Simulation summary

formula & symmetry & method & ΔE$_f$ [eV atom⁻¹] \\
\hline
Cs$_2$HgSe$_2$ & Pbam, orthorhombic & revPBE & -0.85 \\